Computed values

Compound, Symmetry, Theory, Remark, ΔE_mix vs. P-43m BeZn3S4 and P-43m BeMg3S4 [meV atom⁻¹]
ZnMg2BeS4, No. 111, HSE06 hybrid DFT, doubtful: it includes the strain energy of another functional's geometry, 5.675